[GeCl4(OH)(H2O)]- (solvent: water), octahedral coordination, spin singlet by ωB97M-V/SMD//B3LYP-D4 with no outer waters => smallest WBI between Ge and a bonded Cl atom 0.61, largest WBI among the Ge–Cl bonds 0.69, Ge–OH Wiberg bond index 0.67, Wiberg bond index (WBI) of the Ge–water bond 0.26